DFT results

- Ni3CuAl4 (P4/mmm, no. 123): DFT-HSE06 bulk modulus B_0 155 GPa
- Na3AgAu2F6 (C2/m, no. 12): PET-MAD-S 1.6 (machine-learned potential) bulk modulus B_0 42 GPa
- Al2CTe (I-42d, no. 122): DFT-r2SCAN bulk modulus B_0 96 GPa
- CaAg2Sn3 (P6/mmm, no. 191): MACE-MPA-0 (machine-learned potential) bulk modulus B_0 44 GPa
- Ir6Cu3MgZn2 (Cmm2, no. 35): PET-OMAD-S (machine-learned potential) bulk modulus B_0 183 GPa
- Ag4ICl3 (Pm-3m, no. 221): DFT (LDA) bulk modulus B_0 65 GPa
- PtRhSi (F-43m, no. 216): DFT-HSE06 bulk modulus B_0 238 GPa
- InAl3BSb5 (R3m, no. 160): PET-OMat-S (machine-learned potential) bulk modulus B_0 50 GPa
- ZrTaRu2 (P4/mmm, no. 123): DFT-PBEsol bulk modulus B_0 225 GPa
- NbTaW (Imma, no. 74): MACE-MPA-0 (machine-learned potential) bulk modulus B_0 220 GPa
- HfZr2TiN4 (Cmmm, no. 65): DFT-PBEsol bulk modulus B_0 271 GPa
- Tl3VSe3S (R3m): PET-OMat-S (machine-learned potential) bulk modulus B_0 21 GPa